{"compound": "Tb4AgGa12", "space_group": "#229", "system": "(111) slab", "method": "RPBE", "remark": "on the Tb4Ga9 side of (111), next to Ga and Tb", "barrier to splitting adsorbed N2 in RPBE [eV]": 1.45, "barrier to splitting gaseous N2 in RPBE [eV]": 1.24, "energy of N2's fragments side by side in RPBE [eV]": -0.59, "transition-state energy for splitting N2 in RPBE [eV]": 1.179}
{"compound": "MgTi3Co4", "space_group": "#166", "system": "(11-20) slab", "method": "RPBE", "remark": "on (11−20), next to Co, Mg and Ti", "barrier to splitting adsorbed N2 in RPBE [eV]": 0.68, "energy of N2's fragments side by side in RPBE [eV]": -1.19}
{"compound": "TmPdSn", "space_group": "#62", "system": "(101) slab", "method": "RPBE", "remark": "on (101), next to Pd, Sn and Tm", "barrier to splitting adsorbed N2 in RPBE [eV]": 1.95, "barrier to splitting gaseous N2 in RPBE [eV]": 1.66, "energy of N2's fragments side by side in RPBE [eV]": 0.30, "transition-state energy for splitting N2 in RPBE [eV]": 1.658}
{"compound": "Ti2NbC", "space_group": "#12", "system": "(001) slab", "method": "RPBE", "remark": "on the Nb side of (001), nearest to Nb", "barrier to splitting adsorbed N2 in RPBE [eV]": 0.75, "barrier to splitting gaseous N2 in RPBE [eV]": 0.03, "energy of N2's fragments side by side in RPBE [eV]": -4.24}
{"compound": "Ru5Ir", "space_group": "#189", "system": "(0001) slab", "method": "RPBE", "remark": "on the Ru side of (0001), next to Ru", "barrier to splitting adsorbed N2 in RPBE [eV]": 1.71, "barrier to splitting gaseous N2 in RPBE [eV]": 1.30, "energy of N2's fragments side by side in RPBE [eV]": -1.34, "transition-state energy for splitting N2 in RPBE [eV]": 1.304}
{"compound": "PrRu2B", "space_group": "#62", "system": "(101) slab", "method": "RPBE", "remark": "on (101), next to Pr and Ru", "barrier to splitting adsorbed N2 in RPBE [eV]": 1.50, "energy of N2's fragments side by side in RPBE [eV]": -1.64, "transition-state energy for splitting N2 in RPBE [eV]": -0.205}
{"compound": "Ti2C", "space_group": "Fd-3m", "system": "(100) surface", "method": "RPBE", "remark": "on (100), next to Ti", "barrier to splitting adsorbed N2 in RPBE [eV]": 0.22, "energy of N2's fragments side by side in RPBE [eV]": -6.07}
{"compound": "La3Ir2Cu", "space_group": "Pnma", "system": "(001) surface", "method": "RPBE", "remark": "on (001), next to La", "barrier to splitting adsorbed N2 in RPBE [eV]": 0.86, "barrier to splitting gaseous N2 in RPBE [eV]": 0.41, "energy of N2's fragments side by side in RPBE [eV]": -1.47, "transition-state energy for splitting N2 in RPBE [eV]": 0.406}
{"compound": "Th4AlGe", "space_group": "#97", "system": "(211) slab", "method": "RPBE", "remark": "on the ThAl side of (211), next to Th", "barrier to splitting adsorbed N2 in RPBE [eV]": 0.57, "energy of N2's fragments side by side in RPBE [eV]": -4.57, "transition-state energy for splitting N2 in RPBE [eV]": -2.297}
{"compound": "In2Ti5N3", "space_group": "#166", "system": "(0001) slab", "method": "RPBE", "remark": "on the Ti side of (0001), next to Ti", "barrier to splitting adsorbed N2 in RPBE [eV]": 0.71, "energy of N2's fragments side by side in RPBE [eV]": -4.27}
{"compound": "Sr4In2N", "space_group": "I41/amd", "system": "(101) surface", "method": "RPBE", "remark": "on (101), next to N and Sr", "barrier to splitting adsorbed N2 in RPBE [eV]": 1.33, "barrier to splitting gaseous N2 in RPBE [eV]": 1.13, "transition-state energy for splitting N2 in RPBE [eV]": 1.134}
{"compound": "La4Ir2Br", "space_group": "R-3m", "system": "(0001) surface", "method": "RPBE", "remark": "on (0001), next to Ir and La", "barrier to splitting adsorbed N2 in RPBE [eV]": 1.41, "barrier to splitting gaseous N2 in RPBE [eV]": 1.25, "energy of N2's fragments side by side in RPBE [eV]": -0.59, "transition-state energy for splitting N2 in RPBE [eV]": 1.253}
{"compound": "Sm2CoGa8", "space_group": "#123", "system": "(001) slab", "method": "RPBE", "remark": "on the SmGa side of (001), next to Ga and Sm", "barrier to splitting adsorbed N2 in RPBE [eV]": 2.55, "barrier to splitting gaseous N2 in RPBE [eV]": 2.38, "transition-state energy for splitting N2 in RPBE [eV]": 2.377}
{"compound": "Mo4N3", "space_group": "#44", "system": "(011) slab", "method": "RPBE", "remark": "on the first side of (011), next to Mo", "barrier to splitting adsorbed N2 in RPBE [eV]": 0.71, "transition-state energy for splitting N2 in RPBE [eV]": -0.55, "energy of N2's fragments side by side in RPBE [eV]": -2.76}
{"compound": "Ti4C3O", "space_group": "#166", "system": "(01-18) slab", "method": "RPBE", "remark": "on (01−18), next to C and Ti", "barrier to splitting adsorbed N2 in RPBE [eV]": 2.09, "barrier to splitting gaseous N2 in RPBE [eV]": 1.89, "energy of N2's fragments side by side in RPBE [eV]": -0.07, "transition-state energy for splitting N2 in RPBE [eV]": 1.887}
{"compound": "ZrMoGe", "space_group": "Pnma", "system": "(210) surface", "method": "RPBE", "remark": "on (210), next to Mo and Zr", "barrier to splitting adsorbed N2 in RPBE [eV]": 0.88, "energy of N2's fragments side by side in RPBE [eV]": -1.36}
{"compound": "Ho2Ni2Al", "space_group": "#71", "system": "(112) slab", "method": "RPBE", "remark": "on (112), next to Al, Ho and Ni", "barrier to splitting adsorbed N2 in RPBE [eV]": 0.79, "transition-state energy for splitting N2 in RPBE [eV]": 0.173, "energy of N2's fragments side by side in RPBE [eV]": -1.64}
{"compound": "Y12Ni6Bi", "space_group": "#204", "system": "(100) slab", "method": "RPBE", "remark": "on (100), next to Ni and Y", "barrier to splitting adsorbed N2 in RPBE [eV]": 0.67}
{"compound": "ErNiP", "space_group": "#194", "system": "(10-14) slab", "method": "RPBE", "remark": "on (10−14), next to Er, Ni and P", "barrier to splitting adsorbed N2 in RPBE [eV]": 2.01, "barrier to splitting gaseous N2 in RPBE [eV]": 1.39, "energy of N2's fragments side by side in RPBE [eV]": -0.48, "transition-state energy for splitting N2 in RPBE [eV]": 1.39}
{"compound": "Co3Ni8", "space_group": "C2/m", "system": "(113) surface", "method": "RPBE", "remark": "on (113), next to Co and Ni", "barrier to splitting adsorbed N2 in RPBE [eV]": 2.19, "barrier to splitting gaseous N2 in RPBE [eV]": 2.00, "energy of N2's fragments side by side in RPBE [eV]": 0.25, "transition-state energy for splitting N2 in RPBE [eV]": 2}
{"compound": "Ru3Ir7", "space_group": "#12", "system": "(11-2) slab", "method": "RPBE", "remark": "on (11−2), next to Ir and Ru", "barrier to splitting adsorbed N2 in RPBE [eV]": 2.36, "barrier to splitting gaseous N2 in RPBE [eV]": 1.99, "energy of N2's fragments side by side in RPBE [eV]": 0.94, "transition-state energy for splitting N2 in RPBE [eV]": 1.987}
{"compound": "Nb3Mo7", "space_group": "#12", "system": "(31-2) slab", "method": "RPBE", "remark": "on (31−2), next to Mo and Nb", "barrier to splitting adsorbed N2 in RPBE [eV]": 0.90, "energy of N2's fragments side by side in RPBE [eV]": -3.18}
{"compound": "WPt", "space_group": "#123", "system": "(101) slab", "method": "RPBE", "remark": "on (101), next to Pt and W", "barrier to splitting adsorbed N2 in RPBE [eV]": 1.79, "barrier to splitting gaseous N2 in RPBE [eV]": 1.27, "energy of N2's fragments side by side in RPBE [eV]": -0.97, "transition-state energy for splitting N2 in RPBE [eV]": 1.27}
{"compound": "post-perovskite calcium iridate", "system": "(130) slab", "method": "RPBE", "remark": "on (130), next to Ir", "barrier to splitting adsorbed N2 in RPBE [eV]": 3.05, "barrier to splitting gaseous N2 in RPBE [eV]": 2.36, "energy of N2's fragments side by side in RPBE [eV]": 2.07, "transition-state energy for splitting N2 in RPBE [eV]": 2.361}
{"compound": "Zr2IrGa8", "space_group": "#123", "system": "(113) slab", "method": "RPBE", "remark": "on (113), next to Ga and Zr", "barrier to splitting adsorbed N2 in RPBE [eV]": 2.45, "barrier to splitting gaseous N2 in RPBE [eV]": 2.10, "energy of N2's fragments side by side in RPBE [eV]": 0.47, "transition-state energy for splitting N2 in RPBE [eV]": 2.104}
{"compound": "Zr2InN", "space_group": "#194", "system": "(0001) slab", "method": "RPBE", "remark": "on the Zr side of (0001), next to Zr", "barrier to splitting adsorbed N2 in RPBE [eV]": 0.68, "energy of N2's fragments side by side in RPBE [eV]": -4.64}
{"compound": "Hf3TiN2", "space_group": "Pm", "system": "(101) surface", "method": "RPBE", "remark": "on the Ti side of (101), next to Hf and Ti", "barrier to splitting adsorbed N2 in RPBE [eV]": 0.82, "transition-state energy for splitting N2 in RPBE [eV]": -1.068, "energy of N2's fragments side by side in RPBE [eV]": -3.80}
{"compound": "V4AlC3 MAX phase", "space_group": "#194", "system": "(10-10) slab", "method": "RPBE", "remark": "on (10−10), next to Al and V", "barrier to splitting adsorbed N2 in RPBE [eV]": 0.88, "barrier to splitting gaseous N2 in RPBE [eV]": 0.53, "energy of N2's fragments side by side in RPBE [eV]": -1.37, "transition-state energy for splitting N2 in RPBE [eV]": 0.527}
{"compound": "Ti4MoN4", "space_group": "#87", "system": "(001) slab", "method": "RPBE", "remark": "on (001), next to Mo and Ti", "barrier to splitting adsorbed N2 in RPBE [eV]": 1.10, "barrier to splitting gaseous N2 in RPBE [eV]": 0.52, "energy of N2's fragments side by side in RPBE [eV]": 0.31, "transition-state energy for splitting N2 in RPBE [eV]": 0.52}
{"compound": "La2AlGe2", "space_group": "#15", "system": "(20-1) slab", "method": "RPBE", "remark": "on (20−1), next to Al and La", "barrier to splitting adsorbed N2 in RPBE [eV]": 0.87, "barrier to splitting gaseous N2 in RPBE [eV]": 0.51, "transition-state energy for splitting N2 in RPBE [eV]": 0.46}
{"compound": "BaAgBi", "space_group": "#194", "system": "(10-12) slab", "method": "RPBE", "remark": "on (10−12), next to Ag, Ba and Bi", "barrier to splitting adsorbed N2 in RPBE [eV]": 4.55, "barrier to splitting gaseous N2 in RPBE [eV]": 4.46, "energy of N2's fragments side by side in RPBE [eV]": 3.45, "transition-state energy for splitting N2 in RPBE [eV]": 4.464}
{"compound": "Nb2InC MAX phase", "space_group": "P63/mmc", "system": "(0001) surface", "method": "RPBE", "remark": "on the Nb side of (0001), next to Nb", "barrier to splitting adsorbed N2 in RPBE [eV]": 0.81, "energy of N2's fragments side by side in RPBE [eV]": -3.97}